Simulation summary

HSE06 gives Pd9In2Sb in #123 an average DOS within approximately ±0.4 eV of the Fermi level of 0.358 states/eV per atom.

PBEsol predicts that the neutral point defect V_C (site 1 of 3) in Ge8Si5C3 in #8 (periodic cell with 48 atoms) has an average DOS within approximately ±0.4 eV of the Fermi level of 0.206 states/eV per atom.